First-principles data

delafossite RhCuO₂; r2SCAN; formation energy from the elements -0.80 eV atom⁻¹
NbZn2Ga (space group P4/mmm); r2SCAN+rVV10; photon-energy span of the hyperbolic band 0.00 eV; CIELAB chroma C*ab 2; lightness index L* 72.7; CIE a* 0.00; b* color value (+ yellow, − blue) -2; lowest principal plasma energy 4.89 eV